Mn4FePtNi4 [P4mm], (110) surface, 8.2 Å film by hybrid DFT (HSE06) => density of states within about 0.2 eV of the Fermi energy 0.267 states/eV per atom, spin polarization near the Fermi level 20.71 %, largest atomic spin magnetic moment 4.138 μ_B
GeNi3, (100)-oriented slab, approximately 9 Å thick, with Ru on the outermost Ni sites by hybrid DFT (HSE06) => density of states within about 0.2 eV of the Fermi energy 0.614 states/eV per atom
In3PtY4 [P4/mmm, No. 123], (1 1 0) slab, 12.5 Å thick layer by vdW-DF3-opt2 => density of states within about 0.2 eV of the Fermi energy 0.759 states/eV per atom
AsNbP2Ta2 [Amm2, No. 38], (0 1 0) slab, 14.9 Å thick layer by r2SCAN+D3(BJ)-ATM => density of states within about 0.2 eV of the Fermi energy 0.286 states/eV per atom
BiLu2O2 [I4/mmm, No. 139], (1 0 1) slab, 10.9 Å thick layer by r2SCAN+D3(BJ)-ATM (remark: doubtful) => density of states within about 0.2 eV of the Fermi energy 0.080 states/eV per atom
NbNi2 [I4/mmm, No. 139], (0 0 1) slab, 7.8 Å thick layer by MS1 => density of states within about 0.2 eV of the Fermi energy 0.956 states/eV per atom
NaPoSe2 [I4_1/amd, No. 141], (1 0 1) slab, 10.7 Å thick layer by DFT (PBEsol) => density of states within about 0.2 eV of the Fermi energy 0.173 states/eV per atom
GeIrMnRu [F-43m, No. 216] by hybrid DFT (HSE06) => density of states within about 0.2 eV of the Fermi energy 0.341 states/eV per atom, spin polarization near the Fermi level 72.75 %, largest atomic spin magnetic moment 4.043 μ_B
PtPdZn4, (100) film, about 8 Å thick (on the ordered crystal's own axes), with Ag for the outermost Zn by DFT (r2SCAN) => density of states within about 0.2 eV of the Fermi energy 0.275 states/eV per atom
La3Pd2Sn4 [C2/m], (010) surface, 4.7 Å film by DFT (r2SCAN) => density of states within about 0.2 eV of the Fermi energy 0.524 states/eV per atom
In3NiSn2Y3 [P-62m, No. 189], (10-10) slab, 6.5 Å thick layer by vdW-DF2 => density of states within about 0.2 eV of the Fermi energy 0.568 states/eV per atom
Fe2Ni2PdPt [P4/mmm, No. 123] by hybrid DFT (HSE06) => density of states within about 0.2 eV of the Fermi energy 0.354 states/eV per atom, spin polarization near the Fermi level -40.22 %, largest atomic spin magnetic moment 3.499 μ_B